Calculated properties

TiN (100), bare, reaction Mo(PhEt)2 → Mo(PhEt)* + PhEt* (Mo(PhEt)2 = bis(ethylbenzene)molybdenum) at a full inhibitor layer of butanal (bound by butanal → C4H7O* + ½ H2; 5.6 per nm²), less one molecule per cell,, simulation cell cross-section 1.78 nm²; optB88-vdW//r²SCAN+rVV10 (remark: not checked against measurements; from a constrained structure, not a true saddle); ΔE_TS (vs. separated reactants): 7.31 eV; E_TS(inhibited) − E_TS(uninhibited), each at its best site: 7.47 eV
hydroxylated monoclinic HfO2(-111) surface with 2.3 terminal and 2.3 bridging OH groups per nm², reaction [C6H6N]* + HfCl4 → Cl* + [C6H6N]HfCl3 at a full inhibitor layer of aniline (bound by aniline + OH* → C6H6N* + H2O; 4.6 per nm²), simulation cell cross-section 1.31 nm²; ωB97M-V//r²SCAN+rVV10 (remark: not checked against measurements; a higher saddle may lie on the way; an unconfirmed saddle); ΔE_TS (vs. separated reactants): 2.08 eV; energy barrier with respect to the adsorbed state: 2.52 eV
bare Ru(0001) slab, reaction Ru(tmm)(CO)3 → Ru(tmm)(CO)2* + CO* (Ru(tmm)(CO)3 = tricarbonyl(trimethylenemethane)ruthenium) at a full inhibitor layer of 1-octanethiol (bound by OctSH → C8H17S* + ½ H2; 5.7 per nm²), simulation cell cross-section 1.57 nm²; rev-vdW-DF2//r²SCAN+rVV10 (remark: not checked against measurements; a higher saddle may lie on the way; an unconfirmed saddle; the inhibitors move aside, over an unknown barrier); ΔE_TS (vs. separated reactants): 2.47 eV; energy barrier with respect to the adsorbed state: 2.72 eV; E_TS(inhibited) − E_TS(uninhibited), each at its best site: 5.80 eV
bare Mo(110) slab, reaction C4H9S* + H2 → BuSH + H* at a full inhibitor layer of butanethiol (bound by BuSH → C4H9S* + ½ H2; 5.9 per nm²), simulation cell cross-section 1.54 nm²; r²SCAN+rVV10 (remark: this method missed its lab check on layers' densities and losses; a higher saddle may lie on the way); ΔE_TS (vs. separated reactants): 0.62 eV
bare W(110) slab, reaction Hf(MeCp)2Me2 → C14H19Hf* + H* (by C-H scission; Hf(MeCp)2Me2 = dimethylbis(methylcyclopentadienyl)hafnium) at a full inhibitor layer of bis(dimethylamino)dimethylsilane (bound by SiMe2(NMe2)2 → SiC4H12N* + C2H6N*; 1.3 per nm²), less one molecule per cell,, simulation cell cross-section 1.48 nm²; optB88-vdW//r²SCAN+rVV10 (remark: not checked against measurements; a higher saddle may lie on the way); ΔE_TS (vs. separated reactants): -1.08 eV; energy barrier with respect to the adsorbed state: 0.27 eV; E_TS(inhibited) − E_TS(uninhibited), each at its best site: 0.58 eV
bare Cu(111) slab, reaction [C4H9S]* + Ru(acac)2(CO)2 → acac* + [C4H9S]Ru(acac)(CO)2 (Ru(acac)2(CO)2 = bis(acetylacetonato)dicarbonylruthenium) at a full inhibitor layer of butanethiol (bound by BuSH → C4H9S* + ½ H2; 6.1 per nm²), less one molecule per cell,, simulation cell cross-section 1.48 nm²; r²SCAN+rVV10 (remark: not checked against measurements; a lower path may exist; a surface atom is drawn up, over an unknown barrier; an inhibitor lifts off the surface, over an unknown barrier; from a constrained structure, not a true saddle); ΔE_TS (vs. separated reactants): 4.03 eV; energy barrier with respect to the adsorbed state: 4.94 eV
amorphous Al2O3 with a surface F density of 7.2 nm⁻², reaction HfCl4 → HfCl3* + Cl* at a full inhibitor layer of aniline (bound by aniline → aniline*; 0.9 per nm²), simulation cell cross-section 1.11 nm²; HSE06-D3(BJ)//r²SCAN+rVV10 (remark: not checked against measurements; one patch of a glass that a learned potential made; the slab has a lower form); ΔE_TS (vs. separated reactants): -1.24 eV; energy barrier with respect to the adsorbed state: 0.24 eV; E_TS(inhibited) − E_TS(uninhibited), each at its best site: 0.20 eV
a-SiO2 with an OH site density of 4.1 sites/nm², reaction O-H* + AlHMe2 → O-AlHMe* + CH4 (AlHMe2 = hydridodimethylaluminium) at a full inhibitor layer of (dimethylamino)trimethylsilane (bound by SiMe3(NMe2) + H* → SiC3H9* + C2H7N; 2.8 per nm²), less one molecule per cell,, simulation cell cross-section 1.45 nm²; ωB97M-V//r²SCAN+rVV10 (remark: not checked against measurements; one patch of a glass that a learned potential made; the slab has a lower form); ΔE_TS (vs. separated reactants): -0.26 eV; energy barrier with respect to the adsorbed state: 0.72 eV; E_TS(inhibited) − E_TS(uninhibited), each at its best site: 0.48 eV; ΔE, separated reactants → adsorbed products: -2.66 eV; overall reaction energy, separated reactants to separated products: -2.45 eV